DFT results

Within HSE06 on r2SCAN geometries, an O atom (bonded to 3 In; to 4 In without the defect; 2.69 Å from the defect) at an O vacancy holding one H (charge -1; as H on metal; the missing O was bonded to 3 In; nearest metals In at 1.8 Å, In at 2.0 Å, In at 3.0 Å, In at 3.5 Å and Zn at 3.5 Å) in amorphous In-Zn oxide (In:Zn = 2:1) (remark: such values missed their lab check; a learned potential made the glass; it may ionize in a larger cell; metals trap two of the electrons, and in HSE06 such forms are almost never as stable as charge +1; includes a lasting rearrangement of the glass; the sign means little, as η is near 1) is found to have a ¹⁷O quadrupolar coupling constant C_Q of -5.87 MHz.
An O atom (bonded to 3 In and 1 Ga; 3.64 Å from the defect) at interstitial H (charge -1; as H on metal; nearest metals Ga at 1.7 Å, In at 2.0 Å, Ga at 2.6 Å, In at 3.6 Å and Ga at 3.7 Å) in In-Ga-O in the amorphous phase (In:Ga at. ratio 3:1) was studied in LAK on r2SCAN geometries (remark: such values missed their lab check; a learned potential made the glass; usually not the lowest form at this charge), where its ¹⁷O quadrupolar coupling constant C_Q equals 1.57 MHz.
An O atom (bonded to 2 In and 1 Ga; 3.67 Å from the defect) at an O vacancy (charge 0; the missing O was bonded to 2 In and 1 Ga; nearest metals In at 1.5 Å, In at 1.8 Å, Ga at 2.2 Å, In at 3.6 Å and Ga at 3.7 Å) in amorphous InGaZnO_x (In/Ga/Zn molar ratio 3/2/1) was studied in r2SCAN meta-GGA (remark: such values missed their lab check; a learned potential made the glass; the structure isn't a minimum in HSE06; the sign means little, as η is near 1), where its ¹⁷O quadrupolar coupling constant C_Q equals -3.23 MHz and its EFG asymmetry parameter η equals 0.99.
Within r2SCAN with semicore states, an O atom (bonded to 3 Ga at 1.86 to 1.90 Å) (the highest in coupling of 3 such) in amorphous Ga-Zn oxide (Ga:Zn = 5:1) (defect-free, quenched sample 7) (remark: such values missed their lab check; a learned potential made the glass) is found to have a ¹⁷O quadrupolar coupling constant C_Q of 6.28 MHz.